Calculated properties

We ran r2SCAN+U on Zn2NiSeO6 (space group C2/c, No. 15) and found that its shear modulus is 60 GPa and its Young's modulus is 160 GPa. We ran DFT (r2SCAN) on Ti4SiN2(0001) surface (space group P63/mmc, No. 194) and found that its specific surface energy is 2.14 J m⁻².